DFT results

Within r2SCAN, CuNi (Pmma) (in the unit cell of PtCu) is found to have a mean distance to the nearest neighbour of 2.587 Å and a mean distance from the Ni site to its 12 nearest neighbours of 2.669 Å.